* one Sc atom on free-standing monolayer h-BN with a Stone-Wales defect: RPBE on r²SCAN+rVV10 geometries (remark: the same calculation in r2SCAN+rVV10 missed its lab check; the highest hop lies on one face, not in the crossing) saddle-point energy for permeation relative to the free atom -0.49 eV, energy at the top of the pass-through path measured from the adatom state on the pristine monolayer -0.55 eV
* Al3O3N with an amorphous structure, one Kr atom, site of lowest insertion energy in one supercell, nearest atom of the unperturbed glass 1.56 Å from its center, tightest contact Kr–O 2.78 Å: r²SCAN on r²SCAN+rVV10 geometries (remark: not checked against measurements; a learned potential made the glass; bonds of the glass change) gas insertion energy E_ins (w.r.t. the free gas, negative for binding) 2.60 eV
* GaN:Sr,Ge (16.7 and 16.7 cat%, respectively), layered hexagonal structure with the layers fixed flat, no applied stress, one SQS realization with cell contents Ga32Sr8Ge8N48: r²SCAN+rVV10 (remark: not checked against measurements) unit-cell parameter a 3.457 Å, unit-cell parameter c 4.883 Å
* 1L CuAlP2Se6 (CuInP2S6 prototype), paraelectric phase, on the ferroelectric lattice: HSE06 on r²SCAN+rVV10 geometries (remark: not checked against measurements; rough at this method's coarser settings) energy measured from the polar state 47.78 meV per 10-atom cell
* metal-ferroelectric-metal stack of (111)-oriented Pca2_1 Hf0.5Zr0.5O2 and Pt(111) electrodes at zero bias, 6 cation planes thick, ordered alloy, fcc Pt strained to fit the film, abrupt single-domain model, polarization counted from cubic fluorite, with 1 O added for each outermost cation at its top interface, polarized toward the top interface: HSE06 band edges on the r²SCAN+rVV10 line-up (remark: this method missed its lab check; an electrode reconstructed) electron SBH at the interface on the tail side of the polarization vector 3.03 eV, n-type Schottky barrier with polarisation pointing towards the interface 3.78 eV, p-type Schottky barrier with polarisation pointing away from the interface 2.75 eV, hole Schottky barrier height with polarization pointing toward the interface 2.00 eV
* quartz (SiO2) (space group P3_221), Sn(Si)-Li(i) pair, charge 0, spin 1/2, about C1 symmetry, nucleus: Sn with 4 O at 1.96 to 2.11 Å, part of the defect and with the most spin: DD-PBE0 on HSE06 geometries net unpaired spin inside the atomic Voronoi polyhedron 0.485 electrons
* P-4m2 GaAlAs2 with 6.8×10²⁰ Cd atoms/cm³ occupying 6.25% of the Ga positions, non-SOC calculation, ordered alloy host at its undoped r2SCAN lattice constants, periodic neutral impurity array: LAK on r²SCAN geometries (remark: not checked against measurements) energy shift on doping of the lowest component of the split conduction band minimum 0.032 eV, CB-edge spectral weight in the lowest split level 49 %, E(2nd-lowest split CBM level, doped) − E_CBM(undoped) 0.077 eV, spectral weight of the second-lowest level of the split conduction band edge 32 %, doping-induced conduction band edge shift ΔEc for the third split level from the bottom 0.480 eV, percentage spectral weight of the third-lowest split CBM level 11 %
* ZnSnO3 with an amorphous structure, reaction Zn-O + H2O → Zn-OH + H-O of one molecule with one Zn-O bond, one typical site, d(Zn–O) = 2.06 Å, ∠Zn–O–X = 86°, 109° and 118° to this bond, attacked Zn coordination 4 O, leaving O coordination 3 Zn + 1 Sn: r²SCAN+rVV10 (remark: this method missed its lab check on reaction energies; a learned potential made the glass; other bonds change too; the search is unsure in glasses with a metal) reaction free energy ΔG (T = 25 °C, p = 1 bar for each gas) 1.17 eV, reaction free energy ΔG (T = 400 °C, p = 1 bar for each gas) 1.84 eV, reaction free energy ΔG (T = 900 °C, p = 1 bar for each gas) 2.69 eV
* ordered Mg0.125Zn0.875Se (space group F-43m), Si(Se), ordered alloy, 16e site, CN = 4 (Zn), mean bond 2.47 Å, Si at 0 eV and Se at -1.7 eV relative to their elemental phases, under the growth that favours the defect most: r²SCAN with HSE06 band edges (remark: not checked against measurements) charge-state +3 formation energy (EF at the VB maximum) 1.23 eV, charge-state +2 formation energy (EF at the VB maximum) 1.46 eV, charge-state +1 formation energy (EF at the VB maximum) 2.13 eV, charge-state 0 formation energy (EF at the VB maximum) 2.69 eV, charge-state -2 formation energy (EF at the VB maximum) 5.88 eV
* otherwise H-terminated 4H-SiC(000-1) with bilayer steps, reaction BH2* → BH* + H* (decomposition of an adsorbed fragment; the group's H moves to a surface Si atom that is two bonds from its site) at two neighbouring atoms of a step's edge (Si-BH2 and bare Si), 2.62 nm² slab cell: transition-state theory on ωB97M-V//r²SCAN+rVV10 with a CCSD(T) cluster correction (remark: r2SCAN+rVV10 missed its lab check on barriers; a higher saddle may lie on the way) common logarithm of the reaction rate constant over the barrier (s⁻¹) at T = 1100 °C 10.2, common logarithm of the reaction rate constant over the barrier (s⁻¹) at T = 1350 °C 10.6, common logarithm of the reaction rate constant over the barrier (s⁻¹) at T = 1600 °C 10.9
* amorphous In-Zn mixed oxide with a molar In-to-Zn ratio of 2:1, O atom (bonded to 3 In and 1 Zn; 3.21 Å from the defect) at interstitial H (charge -1; as H on metal; nearest metals In at 1.7 Å, Zn at 1.8 Å, In at 2.1 Å, In at 3.3 Å and In at 3.4 Å): r2SCAN (remark: not checked against measurements; a learned potential made the glass; usually not the lowest form at this charge; without the cell's charged background, about 0.2 eV higher per unit of positive charge; with the core hole its sign may differ) initial-state O 1s core-level shift (CLS) from the mean O binding energy in the defect-free film 0.15 eV, initial-state chemical shift of the O 1s XPS binding energy from the same atom's defect-free value -0.04 eV
* a free-standing (011) film of 8 cation layers cut from polar orthorhombic (Pca21) Hf0.5Zr0.5O2, polar axis c, Hf and Zr in alternate planes, with 2 × (F⁻ added on the positive face and O replaced by F on the negative face) per 37 Å² cell: one-shot HSE06 on r²SCAN+rVV10 orbitals and geometries (remark: not checked against measurements; the bare film is only metastable; it may have no barrier to the lower form; only metastable) change in ionization potential relative to the bare film (from the bulk VBM, averaged over both surfaces) -0.17 eV
* F on O's site in amorphous In-Ga oxide (In:Ga = 3:1): HISS (remark: a learned potential made the glass; not checked against measurements; the sites that gave a value needn't be typical; some of the neutral vacancies are shallow in r2SCAN, and may ionise in a larger cell) standard deviation over sites of the Fermi level, counted upwards from the conduction band minimum, at which the ion takes two electrons and parts into a neutral O vacancy and a distant ion (charge +1) 0.22 eV
* Si3H8(ads) → SiH3SiH2SiH2(ads) + H(ads) on WSi2(112) (tetragonal, Si termination, F precoverage 14.5 nm⁻²), simulation cell of 1.24 nm² in the surface plane: r²SCAN+rVV10//rev-vdW-DF2 (remark: the same calculation in rev-vdW-DF2 missed its lab check on clean surfaces' barriers; the layer has a lower arrangement that the search missed; the surface itself rearranges; counts from the reactant's rearranged layer; the top may be too high, as its layer is in a higher form than the reactant's; may include a further rebuilding of the surface) TS energy vs. gas-phase reactant 1.23 eV
* glassy In2O3, O atom (of a hydroxyl; neighbours In at 2.12 Å (which has 5 O), In at 2.19 Å (6 O); H at 0.988 Å; 0.99 Å from the defect) at interstitial H (charge +1; as a hydroxyl; nearest metals In at 2.5 Å, In at 2.6 Å, In at 2.7 Å, In at 2.8 Å and In at 3.0 Å), 1 eV line broadening, absolute energy scale set by the measured peak of ZnO: LAK with a full core hole on r²SCAN geometries (remark: not checked against measurements; a learned potential made the glass) absolute height of the 1st of 3 peaks in the oxygen K-edge absorption spectrum 0.70 Mb, peak absorption cross section at the oxygen K edge (2nd peak out of 3) 1.07 Mb, photoabsorption cross-section σ at the 3rd of 3 O K-edge peaks 0.89 Mb
* alpha-GaN, K(Ga), charge +1, spin 3/2, about Cs symmetry, nucleus: Ga with 4 N at 1.92 to 1.94 Å, 1.94 Å from the atom with the most spin, mean of 4 alike: r²SCAN on HSE06 geometries (remark: a state with opposed spins is lower; the ground state is unsure) ⁶⁹Ga quadrupole coupling constant 14.3 MHz, net unpaired spin inside the atomic Voronoi polyhedron -0.008 electrons